DFT results

optB88-vdW run on S2SeTeTi2 (P3m1) finished: calculated band gap = 0.00 eV
r2SCAN+rVV10 run on BaO6SrZr2 (Imm2), at 8 GPa finished: calculated band gap = 4.17 eV
HSEsol run on Al2PSb (P3m1) finished: calculated band gap = 0.91 eV
revPBE run on Al4CoNi2Ru (R-3m), -0.8% biaxial strain in the (0001) plane finished: calculated band gap = 0.00 eV